## Fe<sub>3</sub>Cu<sub>2</sub> in R-3m
HSE06 results
remark: not the ground state
density of states within about 0.2 eV of the Fermi level: 0.418 states/eV per atom
spin polarisation near the Fermi level: -50.60 %
largest spin moment on one atom: 3.006 μB

## ordered Hf<sub>0.5</sub>Ti<sub>0.5</sub>As<sub>0.5</sub>Sb<sub>0.5</sub> in P3m1, P3m1-ordered, unlike-pair fraction 12%
r²SCAN-L results
computed band gap: 0.00 eV

## 4H-metallic silver in P6<sub>3</sub>/mmc, -1% [0001] uniaxial strain
r2SCAN results
remark: doubtful: the k-mesh, or the interpolation on it, may be too coarse
energy relative to the unstrained cell: 0.602 meV/atom
uniaxial stress, positive in tension: -1.332 GPa

## Zr4Nb5 in P-3m1
SG4 results
density of states within about 0.2 eV of the Fermi level: 1.331 states/eV per atom